r²SCAN+rVV10 run on amorphous Si4O5N2, reaction Si-O + H2 → Si-H + H-O of one molecule with one Si-O bond, at one 1.65 Å bond picked for a low transition state and for a low product, with the attacked Si bonded to 2 O and 2 N, and the leaving O to 2 Si at an angle of 91° to the bond, before the molecule comes (remark: a learned potential made the glass) finished: Bader atomic charge Q of the attacked silicon centre = 3.13 e, Bader charge on the leaving O atom = -1.62 e
r²SCAN+rVV10 run on Zn₂SiO₄ glass, reaction Si-O + HCl → Si-Cl + H-O of one molecule with one Si-O bond, at one 1.66 Å bond picked for a low transition state and for a low product, with the attacked Si bonded to 4 O, and the leaving O to 1 Si and 2 Zn at angles of 125° and 130° to the bond, in the product (remark: a learned potential made the glass; other bonds change too; the molecule splits at another bond first) finished: Bader atomic charge Q of the attacked silicon centre = 3.14 e, Bader charge on the leaving O atom = -1.27 e, Bader charge of the chlorine from the molecule = -0.74 e, q_Bader(transferred H) = 0.63 e
r²SCAN+rVV10 run on MgSiO₃ glass, reaction Si-O + H2 → Si-H + H-O of one molecule with one Si-O bond, at one 1.65 Å bond picked for a low transition state, with the attacked Si bonded to 4 O, and the leaving O to 1 Si and 2 Mg at angles of 93° and 113° to the bond, before the molecule comes (remark: a learned potential made the glass) finished: Bader atomic charge Q of the attacked silicon centre = 3.22 e, Bader charge on the leaving O atom = -1.64 e
r²SCAN+rVV10 run on hydrogenated amorphous silicon carbonitride (a-SiCN:H, 21 at.% H, Si₄₆N₃₂C₂₆H₂₈ cell), reaction Si-H + HCl → Si-Cl + H2 of one molecule with one Si-H bond, at one 1.49 Å bond picked as typical, with the attacked Si bonded to 1 H, 1 N and 2 C, and the leaving H to 1 Si, before the molecule comes (remark: the glass is a bond-switching model) finished: Bader atomic charge Q of the attacked silicon centre = 2.77 e, Bader charge on the leaving H atom = -0.67 e
r²SCAN+rVV10 run on silicon-rich hydrogenated amorphous silicon nitride (SiN:H) with 13% H (modelled as Si52N56H16), reaction Si-H + HBr → Si-Br + H2 of one molecule with one Si-H bond, at one 1.5 Å bond picked for a low transition state and for a low product, with the attacked Si bonded to 1 H, 2 N and 1 Si, and the leaving H to 1 Si, at the transition state (remark: the glass is a bond-switching model) finished: Bader atomic charge Q of the attacked silicon centre = 1.89 e, Bader charge on the leaving H atom = -0.20 e, Bader charge of the bromine from the molecule = -0.67 e, q_Bader(transferred H) = 0.14 e
r²SCAN+rVV10 run on organosilicate glass (SiCOH) with one methyl group to three Si (modelled as Si30C10O55H30), reaction Si-CH3 + CH3OH → Si-OCH3 + CH4 of one molecule with one Si-CH3 bond, at one 1.84 Å bond picked as typical, with the attacked Si bonded to 3 O and 1 C, and the leaving C to 3 H and 1 Si at angles of 109°, 111° and 112° to the bond, with the molecule beside it, before it reacts (remark: the glass is a bond-switching model) finished: Bader atomic charge Q of the attacked silicon centre = 3.16 e, Bader charge on the leaving C atom = -0.76 e, Bader charge of the oxygen from the molecule = -1.20 e, q_Bader(transferred H) = 0.64 e
r²SCAN+rVV10 run on amorphous SiOCN with 11% H (modelled as Si40O40N18C10H14), reaction Si-O + CH3OH → Si-OCH3 + H-O of one molecule with one Si-O bond, at one 1.68 Å bond picked for a low product, with the attacked Si bonded to 2 O, 1 N and 1 C, and the leaving O to 2 Si at an angle of 153° to the bond, before the molecule comes (remark: the glass is a bond-switching model) finished: Bader atomic charge Q of the attacked silicon centre = 3.04 e, Bader charge on the leaving O atom = -1.63 e
r²SCAN+rVV10 run on amorphous H₁₂Si₁₀₈ (a-Si:H, 10 at.% H), reaction Si-Si + HBr → Si-Br + H-Si of one molecule with one Si-Si bond, at one 2.43 Å bond picked for a low product, with the attacked Si bonded to 4 Si, and the leaving Si to 4 Si at angles of 62°, 91° and 119° to the bond, in the product (remark: a learned potential made the glass; the molecule falls apart with no barrier) finished: Bader atomic charge Q of the attacked silicon centre = 0.00 e, Bader charge on the leaving Si atom = 0.69 e, Bader charge of the bromine from the molecule = -0.70 e, q_Bader(transferred H) = -0.62 e
r²SCAN+rVV10 run on amorphous SiO2 with one OH group to six Si (modelled as Si36O75H6), reaction Si-OH + HBr → Si-Br + H2O of one molecule with one Si-OH bond, at one 1.61 Å bond picked as typical, with the attacked Si bonded to 4 O, and the leaving O to 1 H and 1 Si at an angle of 121° to the bond, with the molecule beside it, before it reacts (remark: the glass is a bond-switching model) finished: Bader atomic charge Q of the attacked silicon centre = 3.25 e, Bader charge on the leaving O atom = -1.47 e, Bader charge of the bromine from the molecule = -0.14 e, q_Bader(transferred H) = 0.17 e
r²SCAN+rVV10 run on Hf₂Si₂O₅N₂ glass, reaction Si-N + HCl → Si-Cl + H-N of one molecule with one Si-N bond, IS, molecule in place beside a typical 1.72 Å Si–N bond, Si site with 2 O and 2 N, leaving N bonded to 3 Si at 109° and 128° to the bond (remark: a learned potential made the glass; other bonds change too) finished: Bader atomic charge Q of the attacked silicon centre = 3.14 e, Bader charge on the leaving N atom = -2.30 e, Bader charge of the chlorine from the molecule = -0.35 e, q_Bader(transferred H) = 0.31 e
r²SCAN+rVV10 run on borosilicate glass with four B to 15 Si (modelled as Si30B8O72), reaction Si-O + H2 → Si-H + H-O of one molecule with one Si-O bond, at one 1.62 Å bond picked as typical, with the attacked Si bonded to 4 O, and the leaving O to 2 Si at an angle of 136° to the bond, in the product (remark: the glass is a bond-switching model) finished: Bader atomic charge Q of the attacked silicon centre = 3.13 e, Bader charge on the leaving O atom = -1.47 e, q_Bader(attacking H of the molecule) = -0.65 e, q_Bader(transferred H) = 0.65 e
r²SCAN+rVV10 run on ZrSiO₄ glass, reaction Si-O + NH3 → Si-NH2 + H-O of one molecule with one Si-O bond, in the product, for one typical 1.64 Å Si–O bond, with the attacked Si bonded to 4 O and the leaving O to 1 Si and 2 Zr at 113° and 132° to the bond (remark: a learned potential made the glass; other bonds change too) finished: Bader atomic charge Q of the attacked silicon centre = 3.21 e, Bader charge on the leaving O atom = -1.31 e, Bader charge of the nitrogen from the molecule = -1.55 e, q_Bader(transferred H) = 0.62 e
r²SCAN+rVV10 run on amorphous SiOₓ with x = 1.75 (modelled as Si40O70), reaction Si-O + H2 → Si-H + H-O of one molecule with one Si-O bond, at one 1.65 Å bond picked for a low transition state, with the attacked Si bonded to 3 O and 1 Si, and the leaving O to 2 Si at an angle of 135° to the bond, with the molecule beside it, before it reacts (remark: the glass is a bond-switching model) finished: Bader atomic charge Q of the attacked silicon centre = 2.43 e, Bader charge on the leaving O atom = -1.64 e, q_Bader(attacking H of the molecule) = -0.01 e, q_Bader(transferred H) = 0.01 e
r²SCAN+rVV10 run on organosilicate glass (SiCOH) with one methyl group to each Si (modelled as Si22C22O33H66), reaction Si-O + H2S → Si-SH + H-O of one molecule with one Si-O bond, at one 1.63 Å bond picked for a low transition state, with the attacked Si bonded to 3 O and 1 C, and the leaving O to 2 Si at an angle of 132° to the bond, at the transition state (remark: the glass is a bond-switching model) finished: Bader atomic charge Q of the attacked silicon centre = 3.01 e, Bader charge on the leaving O atom = -1.52 e, Bader charge of the sulfur from the molecule = -0.58 e, q_Bader(transferred H) = 0.66 e
r²SCAN+rVV10 run on HfSiO₄ glass, reaction Si-O + H2S → Si-SH + H-O of one molecule with one Si-O bond, at one 1.61 Å bond picked for a low transition state and for a low product, with the attacked Si bonded to 4 O, and the leaving O to 1 Si and 1 Hf at an angle of 137° to the bond, with the molecule beside it, before it reacts (remark: a learned potential made the glass; other bonds change too) finished: Bader atomic charge Q of the attacked silicon centre = 3.24 e, Bader charge on the leaving O atom = -1.48 e, Bader charge of the sulfur from the molecule = -0.06 e, q_Bader(transferred H) = 0.05 e
r²SCAN+rVV10 run on SiOₓ (amorphous, x = 1.5, cell formula Si₄₄O₆₆), reaction Si-O + NH3 → Si-NH2 + H-O of one molecule with one Si-O bond, at one 1.62 Å bond picked as typical, with the attacked Si bonded to 3 O and 1 Si, and the leaving O to 2 Si at an angle of 150° to the bond, at the transition state (remark: the glass is a bond-switching model) finished: Bader atomic charge Q of the attacked silicon centre = 2.50 e, Bader charge on the leaving O atom = -1.50 e, Bader charge of the nitrogen from the molecule = -1.56 e, q_Bader(transferred H) = 0.62 e
r²SCAN+rVV10 run on amorphous Al2SiO5, reaction Si-O + HCl → Si-Cl + H-O of one molecule with one Si-O bond, at one 1.59 Å bond picked as typical, with the attacked Si bonded to 4 O, and the leaving O to 1 Si and 1 Al at an angle of 143° to the bond, before the molecule comes (remark: a learned potential made the glass) finished: Bader atomic charge Q of the attacked silicon centre = 3.26 e, Bader charge on the leaving O atom = -1.62 e
r²SCAN+rVV10 run on amorphous SiC:H with a hydrogen content of 42 at.% (simulation cell Si₄₀C₄₄H₆₀), reaction Si-C + H2S → Si-SH + H-C of one molecule with one Si-C bond, final state for a typical Si–C bond (1.86 Å), Si coordinated by 1 H and 3 C, leaving C coordinated by 4 Si, angles to the bond 95°, 104° and 109° (remark: the glass is a bond-switching model) finished: Bader atomic charge Q of the attacked silicon centre = 2.66 e, Bader charge on the leaving C atom = -1.95 e, Bader charge of the sulfur from the molecule = -0.63 e, q_Bader(transferred H) = -0.07 e
r²SCAN+rVV10 run on porous organosilicate glass (SiCOH) with a CH3:Si ratio of 2:3 (Si₂₇C₁₈O₄₅H₅₄ model), reaction Si-CH3 + CH3OH → Si-OCH3 + CH4 of one molecule with one Si-CH3 bond, bare network before the molecule enters, at one typical 1.84 Å bond between the target Si center with 3 O and 1 C ligands and a leaving C connected to 3 H and 1 Si at 111, 111 and 111 degrees to that bond (remark: the glass is a bond-switching model) finished: Bader atomic charge Q of the attacked silicon centre = 3.16 e, Bader charge on the leaving C atom = -0.76 e